DFT results

DFT-HSE06 run on C20H24N2O6 (space group #2) finished: calculated band gap Eg = 3.59 eV